## tetragonal intermetallic NbRuPtAl (I-4m2, #119)
r²SCAN results
calculated band gap: 0.0 eV

## orthorhombic ordered Mg₀.₅Zn₀.₅O (Pmmn, #59), +1% equibiaxial strain in (100)
MGGAC results
calculated band gap: 3.3 eV
experiment: Mg0.5Zn0.5O (alloy): band gap 4.5 eV (film)